Calculated properties

Crystal  Space group  Functional  Phonon free energy at 50 K [meV atom⁻¹]  Phonon free energy at 100 K [meV atom⁻¹]  Phonon free energy at 200 K [meV atom⁻¹]  Phonon free energy at 298 K [meV atom⁻¹]  Phonon free energy at 600 K [meV atom⁻¹]  Phonon free energy at 1000 K [meV atom⁻¹]
LiSiBO₄  I4̄  r2SCAN meta-GGA  109  108  105  96  43  -78
Ba2La2CoTe2O12  R-3  r2SCAN+U  60  57  46  26  -71  -257
RbO3  P21/c  r2SCAN meta-GGA  55  49  28  -2  -133  -361
MnC₄N₆  P4₂/mnm  r2SCAN meta-GGA  118  115  104  86  0.0  -162
CuCdVO₄  Cmcm  r2SCAN meta-GGA  60  57  44  22  -82  -275
CaLa₂ZrO₆  R3  r2SCAN meta-GGA  55  53  41  22  -77  -264
NiGeO₃  R3̄  r2SCAN+U  75  75  69  56  -17  -167
CaAgAs  P-62m  r2SCAN meta-GGA  24  19  -5  -40  -190  -450
Rb₂PdC₂  P3̄m1  r2SCAN meta-GGA  53  47  23  -11  -152  -395
monoclinic ZrO2  P21/c  r2SCAN meta-GGA  70  69  62  48  -31  -190
rock-salt HfN  Fm-3m  r2SCAN meta-GGA  58  56  44  24  -75  -262
Sr₂YPtO₆  P2₁/c  r2SCAN meta-GGA  55  53  41  20  -81  -271
Cs2NaMn(CN)6  P21/c  r2SCAN meta-GGA  87  83  66  41  -71  -272
TmAgTe2  P-421m  r2SCAN+rVV10  16  7  -25  -69  -248  -546
SnTe  Pnma  r2SCAN+rVV10  14  4  -30  -76  -263  -570
Ca₂Pd₃O₈  R3̄m  r2SCAN meta-GGA  71  70  64  50  -26  -183